Within DFT (r2SCAN), Li2Zr3N4 (space group R-3m) is found to have a D_calc of 5.77 g/cc, a decomposition energy ΔEd (compound minus competing phases) of 14 meV atom⁻¹, an E_coh of 5.95 eV per atom and a total density of states (TDOS) at EF of 0.23 per eV per atom.
Within DFT (r2SCAN), the (01-12) surface of CaZrO3 (space group R-3) is found to have a surface energy σ of 1.18 J/m2.